Q: What does HSE06 + transition-state theory with r2SCAN prefactors give for oxygen vacancy in low-density amorphous InGaZnO₄ (5.24 g/cm³) (mean over samples) (remark: a learned potential made the glass; not checked against measurements)?
A: The log₁₀(D / cm² s⁻¹) at 100 °C for EF = E_CBM, including trapping at q = 0 is -25.4, the log₁₀(D / cm² s⁻¹) at 200 °C for EF = E_CBM, including trapping at q = 0 is -20.1, the log₁₀(D / cm² s⁻¹) at 300 °C for EF = E_CBM, including trapping at q = 0 is -16.7 and the log₁₀(D / cm² s⁻¹) at 400 °C for EF = E_CBM, including trapping at q = 0 is -14.3.

Q: What does HSE06 (relaxed in HSE06) + transition-state theory with r2SCAN prefactors give for V_O in amorphous In-Ga-Zn-O (In:Ga:Zn = 1:4:1 at. ratio) (174-atom sample no. 2) (remark: a learned potential made the glass; not checked against measurements)?
A: The log₁₀(D / cm² s⁻¹) at 100 °C for EF = E_CBM, including trapping at q = 0 is -20.3, the log₁₀(D / cm² s⁻¹) at 200 °C for EF = E_CBM, including trapping at q = 0 is -16.1, the log₁₀(D / cm² s⁻¹) at 300 °C for EF = E_CBM, including trapping at q = 0 is -13.3 and the log₁₀(D / cm² s⁻¹) at 400 °C for EF = E_CBM, including trapping at q = 0 is -11.4.